Simulation summary

surface reaction MoI$_2$(ads) + H(ads) → MoI(ads) + HI(ads) on Mo(111) | RPBE//rev-vdW-DF2 (remark: this method puts whole depositions too far uphill) | energy change of the surface reaction, each species adsorbed on its own: 2.39 eV
adsorbed cyclo[CH$_2$CH$_2$CH$_2$CH$_2$CH] on the Al-terminated θ-CuAl$_2$(001) surface | rev-vdW-DF2 (remark: this method missed its lab check) | energy of formation from CH$_4$(g) and H$_2$(g): 3.42 eV
clean Pt(111), H2O adsorbed on a full inhibitor layer of (dimethylamino)trimethylsilane (bound by SiMe3(NMe2) → SiC5H14N* + ½ H2; 1.8 per nm²), lateral cell area: 1.67 nm² | RPBE//r2SCAN+rVV10 (remark: r2SCAN+rVV10 missed its lab check on layers' densities and losses) | molecular adsorption energy (negative if bound): 0.21 eV
Si, Sb–Bi complex (Sb$_{Si}$–Bi$_{Si}$), net charge 0 e | r2SCAN meta-GGA (remark: such values missed their lab check; one k-point can split like atoms by about 0.3 eV; the frozen core may make Si's shifts 10 to 20% too large) | Si 2p ΔBE (initial state, defective minus perfect crystal, 3-atom average at 6.3 Å from the defect center): -0.14 eV
the reaction CH3CC* → CH2CC* + H* on Mo/N-terminated β-Mo2N(001) | harmonic transition-state theory on r2SCAN+rVV10//rev-vdW-DF2 (remark: the same calculation in rev-vdW-DF2 missed its lab check on barriers) | lg(k$_{fwd}$/s⁻¹) at 200 °C: 9.7 | lg(k$_{fwd}$/s⁻¹) at 300 °C: 10.1 | lg(k$_{fwd}$/s⁻¹) at 400 °C: 10.4
H⁻ production by DEA to gas-phase SnH$_2$(OH) with SnH(OH) as the neutral fragment | CCSD(T)//ωB97X-D3(BJ) (remark: not checked against measurements) | thermodynamic threshold energy at 0 K: 0.75 eV
Ir(111), with a quarter layer of O in fcc hollows (2×2), after adsorbing 7.9 Cl per nm², reaction HCl(g) → Cl(surface) + 1/2 H2(g), lateral cell area of 1.02 nm² | r2SCAN+rVV10 (remark: this method missed its lab check) | avg. reaction energy, zero to current coverage: -0.45 eV
fluorinated wurtzite ZnO (10-10) surface with an F coverage of 11.9 nm⁻², reaction Zn* + F* + HI(g) → ZnI* + HF(g) at a top Zn atom (originally bonded to 4 F and 1 O), lateral cell area of 1.34 nm² | ωB97M-V//r2SCAN+rVV10 (remark: not checked against measurements; the surface is metastable, as it has a lower form) | ΔE of ligand uptake: -0.87 eV